crystal  symmetry  case  method  remark  result
tetragonal Sr₂NbSnO₆  No. 123  P = 6 GPa  PBEsol+SOC  -  D(E) averaged from about 0.2 eV below to about 0.2 eV above E_F 0.386 states/eV per atom
CeRu2Si2  I4/mmm  -0.5% biaxial strain in the (001) plane  r2SCAN  doubtful  D(E) averaged from about 0.2 eV below to about 0.2 eV above E_F 1.070 states/eV per atom
trigonal GePb₄C  No. 156  -  PBEsol  -  D(E) averaged from about 0.2 eV below to about 0.2 eV above E_F 0.420 states/eV per atom
monoclinic NiTi₂S₂Se₂  No. 8  ε_[100] = -2%, uniaxial  PBE  -  D(E) averaged from about 0.2 eV below to about 0.2 eV above E_F 0.382 states/eV per atom
hexagonal LaGaPb  No. 194  -  PBEsol  -  D(E) averaged from about 0.2 eV below to about 0.2 eV above E_F 0.318 states/eV per atom
BiSbS3  Immm  -  PBEsol  -  D(E) averaged from about 0.2 eV below to about 0.2 eV above E_F 0.304 states/eV per atom
SmCo2Al3  P6/mmm  +1.5% biaxial strain in the (0001) plane  r2SCAN  doubtful  D(E) averaged from about 0.2 eV below to about 0.2 eV above E_F 1.018 states/eV per atom
orthorhombic platinum silicide  -  ε_[100] = -1%, uniaxial  PBE  -  D(E) averaged from about 0.2 eV below to about 0.2 eV above E_F 0.230 states/eV per atom
orthorhombic ordered Ga₁.₅Al₀.₅NAs  No. 35  (001) in-plane biaxial strain of +1%  LDA  -  D(E) averaged from about 0.2 eV below to about 0.2 eV above E_F 0.115 states/eV per atom
tetragonal ZrFeAuIn  No. 99  -  PBEsol  -  D(E) averaged from about 0.2 eV below to about 0.2 eV above E_F 0.556 states/eV per atom; Fermi-surface average of v_F 3.598 10⁵ m/s; DOS spin polarization near E_F -8.98 %; maximum local spin moment 1.596 Bohr magnetons
MoW2NbC4  Pmm2  -  PBE  -  D(E) averaged from about 0.2 eV below to about 0.2 eV above E_F 0.373 states/eV per atom
A15 Zr₃Sn  No. 223  -  PBEsol  -  D(E) averaged from about 0.2 eV below to about 0.2 eV above E_F 1.409 states/eV per atom
TaNb4N5  P-6m2  +1.2% biaxial strain in the (11-20) plane  PBEsol  -  D(E) averaged from about 0.2 eV below to about 0.2 eV above E_F 0.091 states/eV per atom; strain-induced change in total energy 6.786 meV per atom; ⟨σ_∥⟩ (tension positive) 8.807 GPa
MoReS₂Se₂  -  atomically thin sheet  PBE  -  D(E) averaged from about 0.2 eV below to about 0.2 eV above E_F 0.517 states/eV per atom
trigonal TaReSe₃Te  No. 156  P = 6 GPa  SCAN  -  D(E) averaged from about 0.2 eV below to about 0.2 eV above E_F 0.653 states/eV per atom
orthorhombic cobalt aluminide (CoAl)  No. 25  initial symmetry Pmm2  PBE  -  D(E) averaged from about 0.2 eV below to about 0.2 eV above E_F 0.741 states/eV per atom; DOS spin polarization near E_F -40.49 %; maximum local spin moment 1.261 Bohr magnetons